Simulation summary

When SrLaSe2F (P4/nmm) is calculated with r²SCAN+rVV10, the quadrupole coupling size (La) is 40.3 MHz, the highest NQR line (La) is 8.64 MHz, the field gradient Vzz (F) is -0.42 ×10²¹ V/m² and the field gradient's asymmetry (F) is 0.00.